First-principles data

Calculations on Ag4Au5Pd [P2/m] with optB88-vdW yield an average DOS within approximately ±0.2 eV of the Fermi level of 0.297 states/eV per atom.
With DFT-LDA, we obtain for TaP [I41md] (+1.6% strain applied along the [110] axis) a volume of 15.3 Å^3/atom.